{"formula": "the reaction Ti(CH3NCH2)* → Ti* + CH3NCH2* on Si/Ti-terminated Ti5Si3(0001)", "xc": "RPBE//rev-vdW-DF2", "remark": "this method puts whole depositions too far uphill; its magnetic state may differ from rev-vdW-DF2's; the program warned about an electronic state", "surface reaction energy ΔE, each adsorbate in its own cell [eV]": 0.44}
{"formula": "the aqueous oxidation of the Ge-H bond of GeH2(SiH3)-H (a cluster model of SiGe) by H2O2", "case": "3 further explicit waters, etchant at 1 mol/L, one-step oxidation", "xc": "DLPNO-CCSD(T)/CBS//B3LYP-D4 plus ωB97M-V/SMD solvation", "remark": "this method missed its lab check; the change with temperature is unreliable; B3LYP-D4 and ωB97M-V disagree, so the saddle may be misplaced; ωB97M-V's barriers for Ge and SiGe are far above those from measured etch rates", "log10 of the pseudo-first-order Eyring rate constant per bond in s⁻¹ at 80 °C and 1 mol/L etchant": -9.1}
{"formula": "dissociation of B(PH₃)⁺ into B⁺ and PH₃ in the gas phase", "xc": "ωB97M-V//ωB97X-D3(BJ)", "remark": "not checked against measurements", "energy of dissociation at 0 K [eV]": 1.93}
{"formula": "Si-doped Σ5 (210)[001] symmetric tilt grain boundary in fcc Rh", "case": "on Rh sites, solute coverage 6.19 atoms/nm²", "xc": "LAK + Landauer transport", "remark": "the same calculation in r2SCAN missed its lab check on pure metals' clean boundaries; the solute changed the boundary's structure; may not be converged", "change in specific resistance relative to the clean grain boundary [fΩ m²]": 0.188, "AR [fΩ m²]": 0.490, "mean probability of electron backscattering at the interface [%]": 53.8, "area-normalized Landauer conductance [×10¹⁵ S/m²]": 1.098}
{"formula": "an extra Al atom in hydrogenated amorphous silicon carbide (SiC:H) with 42% H", "case": "charge +1, Fermi level at mid-gap, mean over cells' lowest sites", "xc": "DD-PBE0 on r2SCAN geometries", "remark": "not checked against measurements; the glass is a bond-switching model", "formation energy with μ_Al set to the energy of an isolated Al atom [eV]": -1.87}
{"formula": "H-covered Si(001)-2×1", "case": "band of the scissor of SiH2 bonded to two Si (2 modes per cell) at the reacting site before the step H* + H* → H2(g) (with one atom from each of two neighbouring top atoms that aren't dimerised (SiH-H and SiH-H); each site atom also has an outer H), 2.4 nm² cell", "xc": "r2SCAN+rVV10", "mean harmonic wavenumber weighted by IR intensity [1/cm]": 912, "ν̃_harm with H replaced by ²H [1/cm]": 658}
{"formula": "gas-phase ion-pair formation e⁻ + SnF4(py) → SnF3(py)⁺ + F⁻ + e⁻", "case": "py: pyridine", "xc": "B2GP-PLYP-D3(BJ)//ωB97X-D3(BJ)", "remark": "not checked against measurements", "thermochemical threshold Eth(0 K) [eV]": 8.41}
{"formula": "free-standing (-101) slab of monoclinic (P21/c) Hf₀.₅Zr₀.₅O₂ with 8 cation layers", "case": "Hf/Zr in alternate layers, double-sided adsorption, 1 HCl per side, cell area 35 Å²", "xc": "r2SCAN+rVV10", "remark": "not checked against measurements", "surface energy per unit area (mean of both faces, relative to the crystal and free HCl at 0 K) [J m⁻²]": 0.68, "excess energy over the bulk monoclinic (P21/c) polymorph and free HCl molecules at 0 K [meV per cation]": 185.7, "binding energy per adsorbed HCl relative to the pristine film (negative for favorable binding) [eV]": -2.290}